Calculated properties

r2SCAN+rVV10 gives the reaction Hf(NMe2)4 → C8H23HfN4* + H* (by C-H scission, on the surface's metal atoms; Hf(NMe2)4 = tetrakis(dimethylamido)hafnium) on Ru(0001)-(2×2)-O (0.25 ML, hcp sites) (slab cell with a surface area of 1.01 nm²) (remark: crowded by its periodic images) a C–H separation at the saddle point for the bond that breaks of 2.26 Å, a TS imaginary frequency (lower bound) of 355 cm-1 and a ΔZPE‡ relative to the separated reactants of -0.04 eV.

r2SCAN+rVV10 predicts that the reaction iPrOH → C3H7O* + H* (by C-H scission; iPrOH = isopropanol) on bare Cu(111) slab (slab cell with a surface area of 0.88 nm²) (remark: a structure isn't fully relaxed) has a C–H separation at the saddle point for the bond that breaks of 2.30 Å and a TS imaginary frequency (lower bound) of 95 cm-1.

r2SCAN+rVV10 predicts that the reaction Ru(tmm)(CO)3 → C7H5O3Ru* + H* (by C-H scission; Ru(tmm)(CO)3 = tricarbonyl(trimethylenemethane)ruthenium) on bare W(110) slab (slab cell with a surface area of 1.13 nm²) has a C–H separation at the saddle point for the bond that breaks of 1.66 Å, a TS imaginary frequency (lower bound) of 819 cm-1 and a ΔZPE‡ relative to the separated reactants of -0.33 eV.

r2SCAN+rVV10 predicts that the reaction BuCN → C5H8N* + H* (by C-H scission; BuCN = pentanenitrile) on bare Mo(110) slab (slab cell with a surface area of 1.12 nm²) has a C–H separation at the saddle point for the bond that breaks of 1.61 Å, a TS imaginary frequency (lower bound) of 1043 cm-1 and a ΔZPE‡ relative to the separated reactants of -0.21 eV.

r2SCAN+rVV10 predicts that the reaction SiMe2(nBu)(NMe2) → C8H20NSi* + H* (by C-H scission, on the surface's metal atoms; SiMe2(nBu)(NMe2) = butyl(dimethylamino)dimethylsilane) on bare TiN(100) surface (slab cell with a surface area of 1.16 nm²) (remark: crowded by its periodic images) has a C–H separation at the saddle point for the bond that breaks of 1.67 Å, a TS imaginary frequency (lower bound) of 1014 cm-1 and a ΔZPE‡ relative to the separated reactants of -0.13 eV.